First-principles data

[DFT-HSE06] TaRuFeAl [F-43m], (110) surface, 8.5 Å film (remark: doubtful): workfunction = 4.7 eV